Computed values

H interstitial near the amorphous HfO$_2$/amorphous SiO$_2$ interface, z = 3.8 Å into a-HfO$_2$ (z = 0 at interface 1), nearest bonded atoms 1 O at q = +1 and 3 Hf at q = -1 by HISS (remark: one site in one model; a metastable level in HSE06; the same calculation in HSE06 missed its lab check) → E$_t$ − E$_v$ (0/-1), a-HfO$_2$ 2.48 eV
V_O near the a-HfO$_2$/a-Al$_2$O$_3$ interface, mixed Al/Hf coordination (1 Al, 2 Hf), 1.7 Å inside a-HfO$_2$ from interface 2 by TASK (remark: one site in one model; a metastable level in HSE06; the glass itself may hold the carrier; includes a wider rearrangement of the stack; the carrier is trapped on other atoms nearby; not converged with the cell's size; the same calculation in HSE06 missed its lab check) → E$_t$ − E$_v$ (+1/-1), a-HfO$_2$ 4.60 eV